Q: What does HSE06 give for Au1 La1 Se1 Te1 [R3̄m, No. 166]?
A: The volume is 31 Å³/atom.

Q: What does PET-MAD-S 1.6 (machine-learned potential) give for As4 B2 Ga3 N1 [R3m, No. 160]?
A: The volume is 17 Å³/atom.

Task: estimate the optB88-vdW result for Al4 Lu1 Nb1 [F4̄3m, No. 216].
Answer: volume 17 Å³/atom

Q: What does PBEsol give for Hf2 Se6 Zr1 [Cm, No. 8]?
A: The volume is 25 Å³/atom.

Q: What does PET-OMat-S (machine-learned potential) give for Ag1 Bi1 S1 Te1 [R3m, No. 160]?
A: The volume is 26 Å³/atom.

Task: estimate the PET-OMAD-S (machine-learned potential) result for PtCu3 [Pm-3m] (at 3 GPa).
Answer: volume 12 Å³/atom

Task: estimate the HSE12+SOC result for Al2WO6 [P-31m].
Answer: volume 9 Å³/atom

Task: estimate the r2SCAN result for Ti3TaIn2 [P4/mmm] (at 10 GPa).
Answer: volume 17 Å³/atom